Formula & Symmetry & Case & Method & Remark & Result \\
\hline
TiMnCo4Sn2 & P4/mmm & 1 + 1 superlattice & LDA & - & total magnetic moment per atom 0.8 μ_B/atom \\
ZrNb2N & P4/nmm & - & PBEsol+DMFT & - & largest long-lived d-shell local moment in the paramagnetic state 0.151 μB; largest instantaneous d-shell magnetic moment 1.736 μB; quasiparticle mass enhancement 1.100 \\
Pb2CdSnS4 & P2/m & - & MACE-MPA-0 (machine-learned potential) & - & enthalpy of formation -0.5 eV/atom \\
CsRbC2N2 & Pc & 2 + 2 superlattice & mTASK & - & median optical transition energy 14.55 eV \\
FeCo4Pd3 & I4/mmm & - & SOGGA & - & total magnetic moment per atom 1.3 μ_B/atom \\
MoTe2F & R-3m & - & LDA & doubtful: the cell's symmetry or starting geometry may have kept it from a lower structure & density of electronic states g(E) within roughly 0.4 eV on either side of the Fermi level 0.553 states/eV per atom \\
Ga2Bi2SeS & P2/m & 2 + 2 superlattice & HSE06+D3 & - & calculated density 6.475 g/cc; mean NN distance 2.504 Å; unit-cell parameter a 7.561 Å; unit-cell edge length b 3.932 Å; unit-cell edge length c 11.93 Å; lattice parameter β (conventional cell) 104.8 degrees \\
VIrNiSi3 & R3m & - & rMS-RPBEl & doubtful: it includes the strain energy of another functional's geometry & enthalpy of formation -0.4 eV/atom \\
Be4CoAl & F-43m & - & PET-OMat-S (machine-learned potential) & - & Hill-averaged shear modulus GH 145.7 GPa; Young's modulus E in the Hill approximation 328.5 GPa; C11 351.1 GPa; C12 44.93 GPa; C44 140.9 GPa; νH 0.128 \\
Rh2AlIn & R-3m & 2 + 2 superlattice & r²SCAN & - & density of electronic states g(E) within roughly 0.4 eV on either side of the Fermi level 0.438 states/eV per atom \\
CoNiCuAl3 & Pmmm & 1 + 1 superlattice & r²SCAN & - & density of electronic states g(E) within roughly 0.4 eV on either side of the Fermi level 0.338 states/eV per atom; near-EF spin polarization -12.07 %; maximum local spin moment 0.876 μB \\
YGe2 & C2/m & - & vdW-DF-cx & doubtful: it includes the strain energy of another functional's geometry & enthalpy of formation -0.6 eV/atom \\